According to r²SCAN, Ru16IrCo (C2/m) has a formation energy of 0.12 eV per atom.
At the r2SCAN+D3(BJ) level, AsSb3P2 (Cm) shows a formation energy of 0.08 eV per atom.
According to LDA, HfZnCuLiS4 (P222) has a formation energy of -1.18 eV per atom.
According to PET-OMat-S (machine-learned potential), Zr6C3N (C2) has a formation energy of -0.97 eV per atom.